Computed values

Crystal, Case, Method, Remark, Result
unsupported (011) nanosheet comprising 8 cationic layers of m-ZrO₂ (P21/c), "1-by-2 cell, both faces clean", r2SCAN+rVV10, this method missed its lab check, "interlayer relaxation between cation layers 1 and 2 relative to the bulk (numbered from the surface, averaged over both faces) -17.1 %; interlayer relaxation between cation layers 2 and 3 relative to the bulk (numbered from the surface, averaged over both faces) 6.0 %; interlayer relaxation between cation layers 3 and 4 relative to the bulk (numbered from the surface, averaged over both faces) -3.5 %; interlayer relaxation between cation layers 4 and 5 relative to the bulk (numbered from the surface, averaged over both faces) 1.8 %"
"slab model of the orthorhombic Pca21 Hf₀.₅Zr₀.₅O₂ (111) surface (free-standing, 5 cation layers)", "polarization along c, alternating Hf and Zr planes, 1 F⁻ adsorbed on the positive surface and as many O replaced by F on the negative surface per 45 Å² cell", r2SCAN+rVV10, not checked against measurements, bulk-referenced out-of-plane strain between cation planes 1 and 2 (labeled from the face with positive bound polarization charge) 0.2 %; bulk-referenced out-of-plane strain between cation planes 2 and 3 (labeled from the face with positive bound polarization charge) -0.2 %; bulk-referenced out-of-plane strain between cation planes 3 and 4 (labeled from the face with positive bound polarization charge) 0.1 %; bulk-referenced out-of-plane strain between cation planes 4 and 5 (labeled from the face with positive bound polarization charge) -0.4 %
a free-standing (001) film of 6 cation layers cut from monoclinic (P21/c) HfO2, "at +1.5% biaxial strain, bare", r2SCAN+rVV10, this method missed its lab check, "interlayer relaxation between cation layers 1 and 2 relative to the bulk (numbered from the surface, averaged over both faces) 1.7 %; interlayer relaxation between cation layers 2 and 3 relative to the bulk (numbered from the surface, averaged over both faces) 1.3 %; interlayer relaxation between cation layers 3 and 4 relative to the bulk (numbered from the surface, averaged over both faces) 1.0 %"